Q: What does r²SCAN give for an O atom (bonded to 1 In and 2 Zn; 3.71 Å from the defect) at interstitial H (charge -1; as a hydroxyl; nearest metals Zn at 2.4 Å, Ga at 2.4 Å, Zn at 2.4 Å, Zn at 2.7 Å and Ga at 3.1 Å) in amorphous In-Ga-Zn-O (In:Ga:Zn = 2:1:3) (remark: such values missed their lab check; a learned potential made the glass; it may ionize in a larger cell; metals trap two of the electrons, and in HSE06 such forms are almost never as stable as charge +1)?
A: The NQCC C_Q for ¹⁷O is 5.26 MHz and the quadrupolar asymmetry parameter η_Q is 0.58.

Q: What does HSE06 give for an O vacancy with 2 N in place of 2 O beside it near the interface of amorphous HfO2 on amorphous SiO2 (0.3 Å into the amorphous HfO2 from interface 1) (remark: one site in one model; a metastable level; involves a charge at which two N have bonded as N2 or its anion; the defect moves or rebonds away from this site; a nearby site is lower; a lower state of another sort isn't counted; includes a wider rearrangement of the stack; an unsure charge correction; this method missed its lab check)?
A: The Fermi level above the amorphous HfO2 VBM at which charge states +4 and +3 have equal formation energy is 4.76 eV.

Q: What does r²SCAN give for a V_O–2H complex near the o-Hf0.5Zr0.5O2(100)/a-Al2O3 interface (0.0 Å into the amorphous Al2O3 from interface 1) (remark: one site in one model; a lower electronic state wasn't relaxed; not checked against measurements)?
A: The binding energy of 2 H relative to free atoms (positive = bound), in charge state -2 before and after is 6.26 eV.

Task: estimate the r²SCAN result for an In atom (bonded to 6 O; 3.95 Å from the defect) at interstitial H (charge -1; as a hydroxyl; nearest metals In at 2.6 Å, In at 2.7 Å, In at 2.7 Å, In at 2.8 Å and In at 2.9 Å) in amorphous In2O3 (a-In2O3) (remark: such values missed their lab check, which had only other elements; a learned potential made the glass; it may ionize in a larger cell; metals trap two of the electrons, and in HSE06 such forms are almost never as stable as charge +1; includes a lasting rearrangement of the glass).
Answer: ¹¹⁵In C_Q -128 MHz and quadrupolar asymmetry parameter η_Q 0.05

Q: What does rev-vdW-DF2//r2SCAN+rVV10 give for the reaction O-H* + Ti(NMe2)4 → O-Ti(NMe2)3* + HNMe2 (first ligand exchange) on hydroxylated rutile SnO2(110) with terminal OH at 4.7 nm⁻² and bridging OH at 4.7 nm⁻² (1.29 nm² cell) (remark: not checked against measurements; charge probably enters the slab's conduction band, so it's sensitive to the k-mesh and method; sensitive to the slab's thickness)?
A: The E_ads before reaction (negative = bound) is -0.82 eV and the energy of the separated products relative to the separated reactants, at the best site found is -1.22 eV.

Q: What does r²SCAN give for an O atom (bonded to 5 Zn; 3.41 Å from the defect) at an O vacancy with one H 2.3 Å away (charge -1; as H on metal; the missing O was bonded to 1 In and 4 Zn; the metals nearest to the vacant site are Zn at 1.5 Å, Zn at 1.7 Å, Zn at 2.0 Å, Zn at 2.4 Å and In at 2.4 Å) in non-crystalline In-Zn oxide of metal composition In:Zn = 1:5 (remark: such values missed their lab check; a learned potential made the glass; it may ionize in a larger cell; metals trap two of the electrons, and in HSE06 such forms are almost never as stable as charge +1)?
A: The NQCC C_Q for ¹⁷O is -0.93 MHz and the quadrupolar asymmetry parameter η_Q is 0.47.

Q: What does HSE06 on r2SCAN geometries give for an O atom (neighbours Ga at 1.91 Å (which has 5 O), Ga at 2.05 Å (4 O), In at 2.10 Å (5 O), In at 2.24 Å (6 O); 2.73 Å from the defect) at an O vacancy with one H 2.0 Å away (charge 0; as H on metal; the missing O was bonded to 3 In and 1 Zn; the metals nearest to the vacant site are In at 1.9 Å, Ga at 1.9 Å, In at 2.5 Å, In at 3.0 Å and Zn at 3.0 Å) in amorphous In-Ga-Zn oxide (In:Ga:Zn = 4:1:1) (remark: a learned potential made the glass; the structure isn't a minimum in HSE06; it may ionize in a larger cell; this form is never the stable one in HSE06)?
A: The site-projected s spin magnetisation (PAW sphere) is 0.004 electrons and the l = 1 projected spin population in the atom's PAW augmentation sphere is 0.033 electrons.

Q: What does HSE06-D3(BJ)//r2SCAN+rVV10 give for the reaction CH3* → CH2* + H* (decomposition of an adsorbed fragment; the group's H moves to a surface As atom that is bonded to its site, and its C atom bonds to a surface In atom that is two bonds from its site) at two bonded surface atoms (In-CH3 and As-H) on InAs (110) surface, otherwise clean (1.57 nm² cell) (remark: r2SCAN+rVV10 missed its lab check on barriers)?
A: The activation energy E_a is 3.47 eV and the activation energy of the reverse reaction is 1.49 eV.